Simulation summary

the gas-phase abstraction Pt(MeCp)(CH3)3 + Br → Pt(MeCp)(CH2)(CH3)2 + HBr | ωB97X-D3(BJ) | change in entropy from reactants to products at 298 K and 1 bar: 28.5 J/(mol K) | vibrational zero-point term in Δ_rH: -20.6 kJ/mol